1. ZnAlAsS (space group Pca21): r2SCANh formation energy -0.83 eV/atom
2. Rb3NaRu2O8 (space group P-3m1): HSE06 with spin-orbit coupling where it matters, at 300 K (remark: without spin-orbit coupling) HSE06 hole DOS mass 15.25 m_0
3. ScMgZr (space group I4/mmm): Meep, on r2SCAN polarization extinction ratio (PER) of the wire grid at 248 nm 16.1 dB, transmittance of the wire-grid polariser at a wavelength of 248 nm 42 %
4. Rb2NdAs5O15 (space group Cc), (10-1) surface: DFT-r2SCAN (remark: perhaps lowered by a distortion) surface energy γ 0.49 J m-2
5. BaSi6N8 (space group Imm2): DD-r2SCANH with spin-orbit coupling Eg^dir − Eg (DD-r2SCANH) 0.42 eV
6. ZnC2O4N4H6 (space group Pc): r2SCAN+rVV10 bulk modulus 30 GPa
7. MnSb2 (space group I4/mcm): DFT-r2SCAN magnetic moment 0.00 μB per atom
8. ZrTaN (space group P4/nmm): Eliashberg theory (on r2SCAN's linear response, with PBEsol's spin-orbit correction) r2SCAN electronic specific heat coefficient γ, including any spin-orbit correction 4.97 mJ/(mol K²), anisotropic Eliashberg Tc with the r2SCAN functional (incl. SOC correction, if any) 5.0 K, electron-phonon coupling constant λ 0.53, isotropic Eliashberg Tc 2.1 K, relative spread of the superconducting gap over the Fermi surface (r2SCAN, with any SOC correction) 165 %, clean-limit London penetration depth (r2SCAN, with any spin-orbit correction) 48 nm
9. Ga2Te5 (space group I4/m): DD-RSH-CAM with spin-orbit coupling theoretical DD-RSH-CAM minimum direct gap minus fundamental gap 0.04 eV
10. ZnAlPSe (space group Pca21), temperature: 300: derived from AMSET without the carriers' screening of phonons (r2SCAN's bands fitted to HSE06's, with spin-orbit coupling), and from the phonons' Boltzmann equation (r2SCAN+rVV10) figure of merit zT at 900 K and optimal hole doping, with κl scaled from its 300 K value 0.253
11. Hf2NbSn (space group Cmcm): DFT-r2SCAN width of the hyperbolic energy window 0.00 eV, CIELAB chroma 2, L* colour parameter 75, red–green coordinate a* 2, CIELAB b* 0.0, minimum principal-axis plasma energy ħω_p,min 2.99 eV
12. Li2CuSn2 (space group I41/amd): r2SCAN+rVV10, from the Fermi surface average plasma frequency ωp 5.16 eV
13. BaZn2BeO4 (space group I-42m): DFT-r2SCAN theoretical density 5.83 g cm⁻³, energy above the convex hull of competing phases 169 meV atom⁻¹, atomization energy per atom 4.61 eV/atom
14. Ag2ZnMnO4 (space group P2/m), (11-1) surface: r2SCAN+U surface energy γ 0.81 J m-2
15. LaRhIn5 (space group P4/mmm), (101) surface: DFT-r2SCAN surface energy γ 1.01 J m-2
16. double perovskite Ba2MgTeO6, start: r²SCAN: G₀W₀@r2SCAN minimum direct gap from r²SCAN-based G₀W₀ 4.92 eV, energy of the minimum direct gap above Eg in r²SCAN-based G₀W₀ 0.00 eV
17. SrV3O8 (space group C2/m): r2SCAN+U bulk modulus 60 GPa
18. cubic KAlO2, (111) surface plane: DFT-r2SCAN (remark: perhaps lowered by a distortion) surface energy γ 1.03 J m-2
19. PbTbCuSe3 (space group Pnma): DFT-r2SCAN formation energy -1.19 eV/atom
20. Hf3Al3N (space group Fd-3m): Boltzmann equation in the hybrid HSE06 relative weight of the Wigner coherence term in κ_lat at 300 K (BTE with the HSE06 hybrid functional) 3.69 %, mean relative phonon linewidth at 300 K (BTE, HSE06) 0.67 %
21. NdP3O9 (space group C2221): r2SCAN+rVV10 formation energy -2.75 eV/atom
22. CdAlBiTe (space group R3m): r2SCANh formation energy -0.33 eV/atom
23. Rb4BaF5 (space group I4/m), (210) surface plane: DFT-r2SCAN work function Φ 1.89 eV
24. NbWNi6 (space group Pmm2): DFT-r2SCAN bulk modulus 251 GPa
25. RuSbO4 (space group I41md): DFT-r2SCAN G 102 GPa, E 266 GPa
26. CuMg2GaSe4 (space group I-42m): DFT-HSE06 theoretical smallest valence-to-conduction band separation at the same k-point 2.22 eV, theoretical SOC-corrected band gap 2.15 eV
27. DyRu2Si2 (space group I4/mmm): DFT-r2SCAN formation energy -0.97 eV/atom
28. Mg2TiN2 (space group P-3m1): r2SCAN+rVV10 magnetic moment 0.00 μB per atom
29. RuSb4 (space group C2/m): DFT-r2SCAN G 49 GPa, E 124 GPa
30. CsPt2Bi2 (space group I4/mmm): r2SCAN+rVV10 magnetic moment 0.00 μB per atom
31. Lu6Mn23 (space group Fm-3m): DFT-r2SCAN volume 17.0 Å^3/atom
32. Cs3KS4 (space group Immm): r2SCAN+rVV10 formation energy -1.09 eV/atom